First-principles data

amorphous InGaZnO4 capped with amorphous SiO2, In atom (bonded to 6 O at 2.07 to 2.40 Å; 3.5 Å from the defect's centre; 2.0 Å into the amorphous InGaZnO4 from the interface) at a Ga vacancy with added H (charge +1; spin moment 1 μB; 2.8 Å into the amorphous InGaZnO4 from the interface) in a stack by HSE06 hybrid DFT (remark: one small model of the interface; includes a wider rearrangement of the stack) → intrinsic-atomic-orbital (IAO) charge of In (ground state) 1.21 e